DFT results

Within SCAN+rVV10, SrMg₂O₃(100) surface (Immm, no. 71) (slab thickness = 10.0 Å) is found to have a calculated band gap E_g of 2.83 eV.
Cs₂In₂As₂O(010) surface (C2/m, no. 12) (slab thickness = 6.5 Å) was studied in DFT-HSE06, where its calculated band gap E_g equals 1.47 eV.
When MnO2 (β, P42/mnm) is measured, the electron affinity is 5.29 eV (pyrolytic, n-type, high vacuum after heat treatment). γ-manganese(IV) oxide(001) surface (C2/m, no. 12) (slab thickness = 15.0 Å) was studied in DFT-HSE06 (remark: not the ground state), where its CBM depth below vacuum equals 6.84 eV.
V_Ni[0] (site 1 of 2) in ScNi₂AsO₆ (R3, no. 146) (calculated in a cell of 40 atoms) was studied in PBEsol+DMFT, where its highest long-lived on-site d-electron moment in the paramagnetic (PM) phase equals 1.794 μB and its max. instantaneous d moment equals 1.877 μB.
CsK₂NaAu₂As₂ (Pm, no. 6) was studied in DFT-r2SCAN (remark: doubtful: the cell and its end members may not have kept one structure), where its alloy formation enthalpy from the Pm parent compounds K₃NaAu₂As₂ and Cs₃NaAu₂As₂ equals 17.22 meV per atom.
Within DFT-r2SCAN, double perovskite La₂FeCoO₆ (R3̄, no. 148) is found to have a crystallographic density D_x of 7.070 g/cc, an average nearest-neighbor distance of 2.032 Å, a length of lattice vector a of 5.490 Å, a lattice constant c of 13.19 Å, a Co–neighbour distance averaged over the 6 closest atoms of 1.924 Å and a Fe–neighbour distance averaged over the 6 closest atoms of 1.983 Å.
Within DFT (LDA), V_Ir[0] (next to 10 Ir and 2 Mo) in MoIr₇ (Fm3̄m, no. 225) (Ir-rich limit, 32-atom supercell) (remark: doubtful: it includes the strain energy of another functional's geometry) is found to have a defect formation energy of 2.82 eV.
S_O (5-fold site) in lanthanum orthoferrite (Pnma, no. 62) (on 1 of 24 sublattice sites) was studied in HSEsol, where its largest atomic spin magnetic moment equals 4.096 μB.
Rh4Ni (I4/m) was studied in DFT-r2SCAN, where its length of lattice vector a equals 5.926 Å and its lattice constant c equals 3.741 Å.
The (010) surface of RbHgF2Br (P21/m) (9.7 Å film) was studied in DFT-HSE06, where its ionization potential (IP) equals 7.14 eV.
Within PET-OMat-S (machine-learned potential), TiMnRuAl(110) surface (F4̄3m, no. 216) (slab thickness = 4.2 Å) is found to have a surface energy γ of 2.05 J m-2.
Y₆Sb₅Se (C2/m, no. 12) was studied in HSE03, where its electronic DOS in a window of about ±0.4 eV centered on the Fermi energy equals 0.179 states/eV per atom.
Hf₂MoO₆ (C2/m, no. 12) was studied in HISS (remark: doubtful: the cells may differ in a second way, such as a distortion that only some of them made, so their differences needn't come from the stated change), where its calculated largest spacing between adjacent energy levels near the Fermi level equals 1.865 eV and its calculated E_LUMO − E_HOMO equals 1.865 eV.
Within DD-r2SCANH, B_Al (site 3 of 3) in InGa₄Al₃N₈ (Cm, no. 8) (on 1 of 9 sublattice sites) is found to have a calculated largest spacing between adjacent energy levels near the Fermi level of 3.742 eV and a calculated E_LUMO − E_HOMO of 3.742 eV.
Within DFT-PBEsol, V_Au[0] in AuAg₂In (P4/mmm, no. 123) (pure-element reservoirs, 32-atom supercell) is found to have a defect formation energy of 0.70 eV.
Within DFT (LDA), a two-dimensional structure of IrNiSe₄ (C2/m, no. 12) (2 layers thick) is found to have an electronic DOS in a window of about ±0.2 eV centered on the Fermi energy of 0.609 states/eV per atom.
Sn_Al (4-fold site) in SrAl (Cmcm, no. 63) (on 1 of 16 sublattice sites) was studied in DFT-PBEsol, where its ΔE_sub equals -0.81 eV.
Y₅Sc₄Rh₄(110) surface (I4/m, no. 87) (slab thickness = 8.3 Å) was studied in DFT-HSE06, where its E_vac − E_F equals 2.92 eV.
Within DFT-HSE06, Nb_Mg in Mg₂PN₃ (Cmc2₁, no. 36) (on 1 of 12 sublattice sites) is found to have a ΔE_sub of 3.52 eV.
Se_S (site 4 of 8) in Ta₂WSnS₈ (P1, no. 1) (on 1 of 16 sublattice sites) was studied in rVV10, where its ΔE_sub equals 0.49 eV.
Within HSE12s, Nb₂Te₃(010) surface (P2₁/m, no. 11) (slab thickness = 3.6 Å) is found to have a calculated smallest valence-to-conduction band gap at the same k-point of 0.430 eV.
Cd_Bi (site 2 of 2) in Sr₂Bi₂O₅ (Pnma, no. 62) (on 1 of 8 sublattice sites) was studied in r2SCAN+D3(BJ)-ATM, where its ΔE_sub equals 2.50 eV.
Experimentally, undoped Ca2SnO4 (Pbam) has a band gap of 5.05 eV. Hf substituting for Ca in Ca2SnO4 (Pbam) (1 in 8) was studied in HISS, where its calculated largest spacing between adjacent energy levels near the Fermi level equals 2.737 eV and its calculated E_LUMO − E_HOMO equals 2.164 eV.
Within BLYP, ScBi₃S₆(010) surface (P2₁/m, no. 11) (slab thickness = 7.7 Å) is found to have an ionization potential (IP) of 5.19 eV.